When chlorine interstitial at an edge dislocation with Burgers vector b = 1/2⟨111⟩ in cubic Mo [Im-3m, #229] (Burgers vector 1/2⟨111⟩, line along ⟨112⟩, glide plane (110), one defect per 7.7 Å of line) is calculated with PBEsol, the nearest-neighbor distance of Cl in the bulk is 2.16 Å and the net charge on the chlorine atom from Löwdin population analysis, in the bulk is 0.50 e.